DFT results

## near-interface trivalent silicon (two Si back bonds, one O back bond), HfSiO4 on Si(001), 0.7 Å into the Si from interface 1, the upper (001) face of Si against HfSiO4, total charge -1, reaction: Si-H + H in a bond of the channel → bare Si + H2
HISS results
remark: one path at one site in one model; the bonds that change differ from those named; the same calculation in HSE06 missed its lab check
energy of the transition state relative to the neutral dangling bond alone, H2 in the gas and an electron at the conduction edge of Si: 0.66 eV
energy of the final state relative to the neutral dangling bond alone, H2 in the gas and an electron at the conduction edge of Si: 0.32 eV